First-principles data

* VCl4 (I222): r2SCAN+U+rVV10 theoretical bandgap 0.60 eV
* Cu2MgTiO4 (C2/c): DFT-HSE06 theoretical bandgap 2.74 eV